With MACE-MPA-0 (machine-learned potential), we obtain for rhombohedral Zn<sub>2</sub>HfSnO<sub>6</sub> (R3) (under biaxial strain of +1.6% in the (10-10) plane) an energy relative to the unstrained structure of 4.745 meV per atom and a direction-averaged in-plane stress σ<sub>ip</sub> (positive for tension) of 4.049 GPa.
With EAM (force field), we obtain for Co6PdNi (Pm) (-4.5% biaxial strain in the (001) plane) an energy relative to the unstrained structure of 59.36 meV per atom and a direction-averaged in-plane stress σ<sub>ip</sub> (positive for tension) of -20.33 GPa.
Calculations on CdZnS2 (P3m1) (+2.4% biaxial strain in the (0001) plane) with PBEsol yield an energy relative to the unstrained structure of 8.291 meV per atom and a direction-averaged in-plane stress σ<sub>ip</sub> (positive for tension) of 2.415 GPa.
Calculations on rhombohedral ordered In<sub>0.5</sub>Ga<sub>0.5</sub>N (R3m) (under biaxial strain of -1.2% in the (0001) plane) with PBE yield an energy relative to the unstrained structure of 3.832 meV per atom and a direction-averaged in-plane stress σ<sub>ip</sub> (positive for tension) of -3.634 GPa.
Calculations on zinc-blende ZnO (under biaxial strain of -0.5% in the (111) plane) with LDA+U yield an energy relative to the unstrained structure of 0.605 meV per atom and a direction-averaged in-plane stress σ<sub>ip</sub> (positive for tension) of -1.491 GPa.
With PBEsol, we obtain for Pb2Cd2SnTe5 (R3m) (-1.5% biaxial strain in the (0001) plane) an energy relative to the unstrained structure of 3.075 meV per atom and a direction-averaged in-plane stress σ<sub>ip</sub> (positive for tension) of -1.062 GPa.
Calculations on Ga3AsSb2 (Imm2) (+2.4% biaxial strain in the (001) plane, other dimensions held) with MACE-MPA-0 (machine-learned potential) yield an energy relative to the unstrained structure of 10.26 meV per atom and a direction-averaged in-plane stress σ<sub>ip</sub> (positive for tension) of 2.356 GPa.
Calculations on trigonal Pd<sub>5</sub>Hg (P3m1) (under biaxial strain of -0.5% in the (11-20) plane) with PBE yield an energy relative to the unstrained structure of 0.310 meV per atom and a direction-averaged in-plane stress σ<sub>ip</sub> (positive for tension) of -0.702 GPa.
With PET-MAD-S 1.6 (machine-learned potential), we obtain for β-Ti<sub>3</sub>Au (Pm-3n) (under biaxial strain of +1% in the (001) plane) an energy relative to the unstrained structure of 2.762 meV per atom and a direction-averaged in-plane stress σ<sub>ip</sub> (positive for tension) of 2.653 GPa.
With GFN1-xTB (tight binding), we obtain for rhombohedral ordered In<sub>0.6</sub>Ga<sub>0.4</sub>P (R3m) (under biaxial strain of -1.5% in the (0001) plane) an energy relative to the unstrained structure of 4.676 meV per atom and a direction-averaged in-plane stress σ<sub>ip</sub> (positive for tension) of -2.061 GPa.
Calculations on a sheet of TaWS4 (+4.5% uniaxial strain along a shortest lattice vector, other dimensions held) with CHGNet 0.3.0 (machine-learned potential) yield an energy relative to the unstrained structure of 14.51 meV per atom and an in-plane uniaxial stress (+ tensile, − compressive) of 3.319 N/m.
With PET-MAD-S 1.6 (machine-learned potential), we obtain for LiInO2 (I41/amd) (+3.6% biaxial strain in the (001) plane) an energy relative to the unstrained structure of 17.74 meV per atom and a direction-averaged in-plane stress σ<sub>ip</sub> (positive for tension) of 6.891 GPa.
Calculations on LaScO3 (C2/m) (-1% biaxial strain in the (100) plane) with MACE-MPA-0 (machine-learned potential) yield an energy relative to the unstrained structure of 2.015 meV per atom and a direction-averaged in-plane stress σ<sub>ip</sub> (positive for tension) of -1.973 GPa.
With PBEsol, we obtain for monoclinic In<sub>2</sub>Al<sub>4</sub>NP<sub>5</sub> (Cm) (+0.75% [100] uniaxial strain) an energy relative to the unstrained structure of 0.421 meV per atom and an axial stress under uniaxial loading (tensile positive) of 0.908 GPa.
Calculations on hexagonal Ba<sub>4</sub>OBr<sub>6</sub> (P6<sub>3</sub>mc) (-1.5% [0001] uniaxial strain) with PET-OMat-S (machine-learned potential) yield an energy relative to the unstrained structure of 0.661 meV per atom and an axial stress under uniaxial loading (tensile positive) of -0.397 GPa.
Calculations on tetragonal SiS<sub>2</sub> (I-42d) (under biaxial strain of -0.75% in the (001) plane) with PBE+D3(BJ) yield an energy relative to the unstrained structure of 0.177 meV per atom and a direction-averaged in-plane stress σ<sub>ip</sub> (positive for tension) of -0.182 GPa.
With MACE-MPA-0 (machine-learned potential), we obtain for rhombohedral MnS (R-3m) (+0.8% [0001] uniaxial strain) an energy relative to the unstrained structure of 0.245 meV per atom and an axial stress under uniaxial loading (tensile positive) of 0.578 GPa.
With PET-OMAD-S (machine-learned potential), we obtain for tetragonal MgNiH<sub>2</sub> (P4/mmm) (+3% (001) biaxial strain, out-of-plane dimension fixed) an energy relative to the unstrained structure of 12.48 meV per atom and a direction-averaged in-plane stress σ<sub>ip</sub> (positive for tension) of 7.444 GPa.
Calculations on Nb3MoSe8 (Pmm2) (+1.5% biaxial strain in the (010) plane) with r²SCAN (remark: doubtful: it includes the strain energy of another functional's geometry) yield an energy relative to the unstrained structure of -2.754 meV per atom.
With PBEsol, we obtain for monoclinic ordered Zr<sub>0.5</sub>Ti<sub>0.5</sub>O<sub>2</sub> (Cm) (+2.4% (010) biaxial strain, out-of-plane dimension fixed) an energy relative to the unstrained structure of 17.53 meV per atom and a direction-averaged in-plane stress σ<sub>ip</sub> (positive for tension) of 8.444 GPa.
With Stillinger-Weber (force field), we obtain for CdHgSTe (P3m1) (+1.2% uniaxial strain along [0001]) an energy relative to the unstrained structure of 0.874 meV per atom and an axial stress under uniaxial loading (tensile positive) of 0.809 GPa.
Calculations on tetragonal ZrNbCN (P4mm) (+3% [001] uniaxial strain) with r²SCAN (remark: doubtful) yield an energy relative to the unstrained structure of 15.27 meV per atom.
Calculations on Al2InGaO6 (P-3m1) (+0.75% uniaxial strain along [0001]) with CHGNet 0.3.0 (machine-learned potential) yield an energy relative to the unstrained structure of 0.526 meV per atom and an axial stress under uniaxial loading (tensile positive) of 1.949 GPa.
Calculations on trigonal Ga<sub>2</sub>AlBAs<sub>4</sub> (P3m1) (-3% [1-100] uniaxial strain) with r²SCAN+D3(BJ) yield an energy relative to the unstrained structure of 7.875 meV per atom and an axial stress under uniaxial loading (tensile positive) of -4.170 GPa.